Computed values

Q: What does r2SCAN meta-GGA give for NbIrCuAl in F-43m, No. 216?
A: The E_form is -0.55 eV per atom.

Task: estimate the r2SCAN meta-GGA result for TiCuSn2 in P4/nmm, No. 129.
Answer: E_form -0.12 eV per atom

Q: What does r2SCAN meta-GGA give for CsNa(ClO3)2 in C2/c, No. 15?
A: The E_form is -0.75 eV per atom.

Q: What does r2SCAN meta-GGA give for La3Pt8Ga in R3m, No. 160?
A: The E_form is -1.03 eV per atom.

Task: estimate the r2SCAN meta-GGA result for BaPt2As2 in C2/m, No. 12.
Answer: E_form -0.86 eV per atom

Q: What does r2SCAN meta-GGA give for MnPd3Pt3 in R-3, No. 148?
A: The E_form is -0.26 eV per atom.

Q: What does r2SCAN meta-GGA give for Ca8N in Fm-3m, No. 225?
A: The E_form is -0.25 eV per atom.

Task: estimate the r2SCAN meta-GGA result for KLiZnH4 in P6_3, No. 173.
Answer: E_form -0.30 eV per atom